Computed values

With DFT-r2SCAN, we obtain for CdIn<sub>2</sub>SiO<sub>6</sub> in R3 (R3 order with 38% unlike pairs) an energy relative to the R-3 order of 8.387 meV/atom.

With WC, we obtain for CdHfF6 in P-3 (remark: doubtful: it includes the strain energy of another functional's geometry) an energy relative to the R-3 order of 147.4 meV/atom.

Calculations on AuNiF6 in P3 with MS0 (remark: doubtful: it includes the strain energy of another functional's geometry) yield an energy relative to the R-3 order of 0.110 meV/atom.

With DFT-HSE06, we obtain for Ti<sub>3</sub>V<sub>3</sub>MoCo in Fmmm (remark: doubtful: it includes the strain energy of another functional's geometry) an energy relative to the R-3 order of 8.973 meV/atom.

With DFT-r2SCAN, we obtain for cuprous hexafluoroantimonate in P-3m1 (remark: doubtful: it includes the strain energy of another functional's geometry) an energy relative to the R-3 order of 124.5 meV/atom.

Calculations on ZnSnCl<sub>6</sub> in P-3 with DFT-PBEsol yield an energy relative to the R-3 order of -2.157 meV/atom.